Calculated properties

cubic perovskite strontium germanate by an optimally tuned hybrid (PBE-based) -> tuned share of exact exchange at short range 26.8 %, spread of the Wannier function that it's tuned on 1.08 Å²